| Compound | Space group | Method | Remark | Highest-frequency Γ mode without LO–TO splitting [cm⁻¹] |
|---|---|---|---|---|
| CrAl5 | P6322 | r2SCAN | without LO-TO splitting | 451 |